Computed values

Q: What does r²SCAN give for Ag5Ga2Sr2 (P4/mmm, #123)?
A: The interband ε_2 at 0.5 eV is 93, the interband ε_2 at 0.75 eV is 44, the interband ε_2 at 1 eV is 23, the interband ε_2 at 1.25 eV is 20, the interband ε_2 at 1.5 eV is 17 and the interband ε_2 at 2 eV is 14.